crystal, system, theory, remark, initial-state O 1s core-level binding energy shift relative to the O average in the defect-free film [eV], initial-state oxygen 1s core-electron binding energy minus that of the same atom without the defect [eV]
low-density amorphous structure of InGaZnO4 at 5.24 grams per cubic centimetre, "O atom (bonded to 1 In and 2 Ga; 3.13 Å from the defect) at an O vacancy holding two H (charge +2; as one H on metal and a hydroxyl; the missing O was bonded to 2 In and 2 Zn; nearest metals In at 2.0 Å, In at 2.2 Å, Zn at 2.2 Å, Zn at 2.3 Å and Ga at 3.4 Å)", DFT-r2SCAN, "not checked against measurements; a learned potential made the glass; without the cell's charged background, about 0.2 eV higher per unit of positive charge; with the core hole its sign may differ", 0.10, 0.08